Q: What does r2SCAN+SOC give for Ag₂Au₃Cd₃ (C2/m, monoclinic) (remark: doubtful: it includes the strain energy of another functional's geometry)?
A: The mixing enthalpy with respect to Cmmm Au₃Ag and Cmmm Cd₃Ag is -127.0 meV/atom.